Simulation summary

HSE06-D3(BJ)//r²SCAN+rVV10 with a ωB97M-V cluster correction run on Si(111) with a single hydrogen atom chemisorbed on each first-layer silicon atom, etch step (*Si)GeH2F + H(g) → *Si• + GeH3F(g) (H• breaking the last Ge-Si back bond, from the Ge side), simulation cell of 1.15 nm² (remark: r2SCAN+rVV10 missed its lab check on barriers; no saddle was found; semilocal DFT tends to lower or remove radicals' barriers) finished: overall reaction barrier, taken as the greatest climb from any state to a later one on the energy profile including desorption = 0.28 eV
BEEF-vdW on rescaled rev-vdW-DF2 geometries run on inward diffusion of F at the stepped Mo(321) surface, 1.8 F atoms/nm², from its most stable site on the surface to that up to 2.15 Å deep (remark: not checked against measurements) finished: overall activation barrier Ea (not ZPE-corrected) = 5.84 eV